Computed values

PBEsol run on ordered Hf0.5Ti0.5N [Pmmn], -1.5% biaxial strain in the (001) plane finished: density of states within about 0.2 eV of the Fermi energy = 0.343 states/eV per atom, elastic strain energy = 9.003 meV per atom, average of the two in-plane principal stresses (tension taken as positive) = -9.191 GPa
LDA run on Si3CGe2 [P3m1], at 2 GPa finished: density of states within about 0.2 eV of the Fermi energy = 0.142 states/eV per atom
PBE+D3(BJ) run on WVS3Se [P3m1], +2% uniaxial strain along [11-20] finished: density of states within about 0.2 eV of the Fermi energy = 0.246 states/eV per atom, spin polarisation near the Fermi level = -34.75 %, highest spin moment of any atom = 0.663 μB, elastic strain energy = 4.020 meV per atom, σ (uniaxial, tension positive) = 3.560 GPa
r2SCAN run on CoTi [Pm-3m], on the lattice of CoAl finished: density of states within about 0.2 eV of the Fermi energy = 0.617 states/eV per atom, spin polarisation near the Fermi level = 65.79 %, highest spin moment of any atom = 1.094 μB
PBEsol run on GdLaPd4 [F-43m], +2% biaxial strain in the (001) plane, other dimensions held (remark: doubtful) finished: density of states within about 0.2 eV of the Fermi energy = 0.506 states/eV per atom, spin polarisation near the Fermi level = -33.49 %
LDA run on TaNb3C2N2 [Cm], +1% uniaxial strain along [010] finished: density of states within about 0.2 eV of the Fermi energy = 0.426 states/eV per atom, elastic strain energy = 0.490 meV per atom, σ (uniaxial, tension positive) = 1.183 GPa
rSCAN run on MnFe3 [P2/m] finished: density of states within about 0.2 eV of the Fermi energy = 0.759 states/eV per atom, average band velocity magnitude at EF = 3.173 10⁵ m/s, spin polarisation near the Fermi level = -64.28 %, highest spin moment of any atom = 3.478 μB
r2SCAN run on ordered W0.5Mo0.5N [P-3m1] finished: density of states within about 0.2 eV of the Fermi energy = 0.416 states/eV per atom, average band velocity magnitude at EF = 7.682 10⁵ m/s